Simulation summary

* BH3 adsorbed on Rh(211) precovered with 1.7 hfac per nm², 1.78 nm² cell, hfac: hexafluoroacetylacetonate: RPBE//rev-vdW-DF2 (remark: the same calculation in rev-vdW-DF2 missed its lab check on clean surfaces; the layer has a lower arrangement that the search missed; the search may have missed a lower arrangement of the layer) adsorption energy, with more negative values meaning stronger binding -2.05 eV